DFT results

- In substitutional at the Mo site of freestanding single-layer 2H-MoSe₂: HSE06 (remark: such values missed their lab check) acceptor ionization energy (0/-) 1.21 eV, (0/-) charge transition level below the CBM 0.77 eV, vacuum-aligned ε(0/-1) -4.52 eV
- diamond cubic Si (space group Fd-3m), interstitial C next to interstitial N, in its lowest form at each charge: r²SCAN acceptor ionization energy (0/-) 0.59 eV, linear pressure coefficient of ε(0/-1) − E_VBM -9 meV/GPa, shift per unit pressure of the (0/-1) trap depth measured from the conduction band edge, E_C − E_T -9 meV/GPa
- sapphire (alumina), hydrogen interstitial: HSE06 (remark: the host's gap may be too narrow) (+/-) charge transition level above the VBM 5.47 eV, (+/-) charge transition level below the CBM 2.64 eV
- Sn substitutional at the S site of freestanding single-layer 2H-WS₂: dielectric-dependent range-separated hybrid r2SCAN (remark: such values missed their lab check) (+/0) charge transition level above the VBM 0.64 eV, donor ionization energy (+/0) 2.29 eV, vacuum-aligned ε(+1/0) -5.79 eV, acceptor ionization energy (0/-) 1.89 eV, (0/-) charge transition level below the CBM 1.04 eV, vacuum-aligned ε(0/-1) -4.54 eV
- B-tantalum pentoxide (space group C2/c, monoclinic), zinc incorporated on the tantalum sublattice: r2SCAN with HSE06 band edges (remark: the host's gap is unsure; the carriers probably lie mostly on the host's atoms) (2+/+) charge transition level above the VBM 1.45 eV, (2+/+) charge transition level below the CBM 3.29 eV, (+/3-) charge transition level above the VBM 1.46 eV, (+/3-) charge transition level below the CBM 3.28 eV
- 2H-molybdenum disulfide (space group P6₃/mmc, hexagonal), palladium incorporated on the molybdenum sublattice: G0W0@r2SCAN + r2SCAN+rVV10 relaxation energies (remark: less sure for a partly filled d or f shell; a charge may not be stable; a lower state may be missing; a doubtful quasiparticle; not converged with the cell's size; not checked against measurements) (-/2-) charge transition level above the VBM 1.40 eV
- Te_S in free-standing monolayer 1T-HfS₂: dielectric-dependent range-separated hybrid r2SCAN (remark: such values missed their lab check) (2+/0) charge transition level above the VBM 0.53 eV, (2+/0) charge transition level below the CBM 2.52 eV, vacuum-aligned ε(+2/0) -6.96 eV
- Nb on W's site in free-standing monolayer WSe2 (2H) under 4% biaxial tension: r2SCAN+rVV10 + spin-orbit coupling (remark: a carrier spreads over the cell; such values missed their lab check) acceptor ionization energy (0/-) 0.37 eV, (0/-) charge transition level below the CBM 0.59 eV, vacuum-aligned ε(0/-1) -4.89 eV
- β-Ga2O3 (space group C2/m), Ca on Ga's site, in its lowest form at each charge: HSEsol (remark: not checked against measurements) (+/0) charge transition level above the VBM 0.48 eV, linear pressure coefficient of ε(+1/0) − E_VBM 1 meV/GPa, shift per unit pressure of the (+1/0) trap depth measured from the conduction band edge, E_C − E_T 44 meV/GPa
- 3C-silicon carbide (space group F4̄3m, cubic), gold incorporated on the silicon sublattice: HSE06 (remark: spin-orbit coupling matters here, and is left out; less sure for a partly filled d or f shell) (+/0) charge transition level above the VBM 0.58 eV, donor ionization energy (+/0) 1.65 eV, acceptor ionization energy (0/-) 1.64 eV, (0/-) charge transition level below the CBM 0.59 eV
- t-hafnium oxide, titanium interstitial: HSE06 (remark: a lower state may be missing; less sure for a partly filled d or f shell; the host's gap may be too narrow; this method missed its lab check) (4+/3+) charge transition level above the VBM 3.34 eV, (4+/3+) charge transition level below the CBM 2.98 eV, (3+/2+) charge transition level above the VBM 3.72 eV, (3+/2+) charge transition level below the CBM 2.59 eV, (2+/+) charge transition level above the VBM 4.44 eV, (2+/+) charge transition level below the CBM 1.87 eV
- Al₃YN₄ (space group Cm, monoclinic), copper incorporated on the yttrium sublattice, ordered phase of the alloy: DD-RSH-CAM (remark: not converged with the cell's size; less sure for a partly filled d or f shell; this method missed its lab check) (4+/2+) charge transition level above the VBM 1.05 eV, (4+/2+) charge transition level below the CBM 3.21 eV
- Cu atom inserted into amorphous SrTiO₃, ensemble mean over amorphous models, lowest-energy site in each: PBEsol on r2SCAN geometries (remark: not checked against measurements; a learned potential made the glass) (2+/+) charge transition level above the VBM 0.84 eV
- cubic boron nitride, molybdenum interstitial: r2SCAN with HSE06 band edges (remark: a lower state may be missing; less sure for a partly filled d or f shell; an unsure finite-size correction; the host's gap may be too narrow) (3+/2+) charge transition level above the VBM 1.66 eV, (3+/2+) charge transition level below the CBM 4.13 eV
- cristobalite-like germanium diselenide (space group I4̄2d, tetragonal), magnesium interstitial: DD-RSH-CAM (remark: a lower state may be missing; this method missed its lab check) (2+/0) charge transition level above the VBM 1.73 eV, (2+/0) charge transition level below the CBM 1.14 eV
- O adatom defect on a suspended 1T-SnS₂ monolayer: dielectric-dependent range-separated hybrid r2SCAN (remark: the same atoms are lower as another defect; one charge is never the lowest in HSE06 (negative U); such values missed their lab check) (2+/+) charge transition level above the VBM 1.66 eV, (2+/+) charge transition level below the CBM 1.93 eV, vacuum-aligned ε(+2/+1) -6.37 eV